DFT results

compound, system, functional, remark, impurity segregation energy with respect to the substitutional position in bulk Ru (negative = attractive) [eV]
silver at the (11-23)[1-100] symmetric tilt grain boundary in hcp ruthenium, "substitutional at the most compressed Ru site, one solute per 0.83 nm²", DFT (r2SCAN), this method missed its lab check, -0.17